First-principles data

Formula & Symmetry & System & measured & Functional & Calculated E_g [eV] \\
\hline
TaNbW6 & Cmmm & - & - & r2SCAN & 0.00 \\
BaZnGe & P63/mmc & +2.4% biaxial strain in the (0001) plane, other dimensions held & - & r2SCAN & 0.00 \\
ScRh5 & Cmmm & - & - & HSE06 & 0.00 \\
ScGaO3 & R-3 & - & - & r2SCAN & 4.90 \\
Ga2NP & P-4m2 & - & - & HSE06 & 1.38 \\
hexagonal lanthanum(III) oxide & P-3m1 & +1.6% biaxial strain parallel to (10-10) & unstrained La2O3 (P-3m1): band gap = 6.0 eV & HSE06 & 5.22 \\
Ba6Sr2MgCa3 & Imm2 & [100] axis strained by +1.5%, remaining dimensions unchanged & - & LDA & 0.00 \\
Zr3TiS8 & R-3m & at 2 GPa & - & r2SCANh & 1.01 \\